Simulation summary

orthorhombic Mg1 O4 Zn3 (Amm2) / rigid-ion Morse (force field) / cell volume per atom: 12 Å³/atom
tetragonal Ge1 N8 Si5 (I-4), +2.25% biaxial strain in the (100) plane / GFN1-xTB (tight binding) / cell volume per atom: 11 Å³/atom